Calculated properties

formula & symmetry & case & method & remark & surface formation energy [J/m²] \\
\hline
Sc$_5$Ge$_4$ (001) surface & Pnma, no. 62 & - & GGA-PBEsol & perhaps lowered by a distortion & 1.53 \\
Ni$_2$La$_2$O$_5$ (001) surface & C2/c, no. 15 & - & r²SCAN & - & 1.29 \\
Zn$_{12}$Mg$_3$PbTe$_{16}$ (116) surface & I$\bar{4}$m2, no. 119 & - & r²SCAN & - & 0.41 \\
Ti$_2$Zr (10$\bar{1}$2) surface & P6/mmm, no. 191 & - & DFT-LDA & - & 2.18 \\
HgAgBr$_3$ (11$\bar{1}$) surface & P2$_1$/m, no. 11 & - & r²SCAN+D4 & perhaps lowered by a distortion & 0.14 \\
Ba3MgNb2O9 & P-3m1 & (11-21) surface & r²SCAN & - & 1.15 \\
Zr$_6$CO$_2$ (10$\bar{1}$0) surface & P$\bar{3}$1m, no. 162 & - & r²SCAN & - & 1.66 \\
double perovskite TaYSr$_2$O$_6$ (11$\bar{1}$) surface & - & - & r²SCAN & - & 1.21 \\
Nb$_4$Sr$_3$O$_{12}$ (211) surface & Im$\bar{3}$m, no. 229 & - & r²SCAN & - & 1.37 \\
MoGa$_{16}$Te$_7$Se$_{32}$ (101) surface & I4/m, no. 87 & - & r²SCAN & - & 0.34 \\
Ru$_2$Ta (210) surface & Pnma, no. 62 & - & r²SCAN & - & 2.72 \\
WZrHf$_{14}$O$_{32}$ (010) surface & P1, no. 1 & - & r²SCAN & - & 1.64 \\